Calculated properties

crystal, case, theory, remark, result
α-cristobalite SiO₂(101) surface with a single-silanol density of 4.9 nm⁻², "reaction O-SiH2I* + H2O → O-SiH2(OH)* + HI (co-reactant's ligand exchange; following O-H* + SiH2I2 → O-SiH2I* + HI; the grafted Si is bonded to one O of the surface), surface cell area 1.63 nm²", RPBE//r²SCAN+rVV10, r2SCAN+rVV10 missed its lab check on barriers; the saddle covers only part of the step, activation barrier from the adsorbed state 0.77 eV; transition-state energy relative to the separated reactants 0.40 eV; reverse activation energy from an intermediate 0.66 eV
"2×1-reconstructed Si(001) with rebonded SB steps, otherwise H-terminated", "reaction SiH2Cl2(g) → SiH2Cl* + Cl* (dissociative adsorption) at the two atoms of the upper terrace's last dimer (bare Si and bare Si), surface cell area 4.73 nm²", RPBE//r²SCAN+rVV10, r2SCAN+rVV10 missed its lab check on barriers, activation barrier from the adsorbed state 0.05 eV; transition-state energy relative to the separated reactants 0.17 eV; ΔE‡_rev 1.85 eV; overall energy barrier (largest rise from any state to a later one) 0.17 eV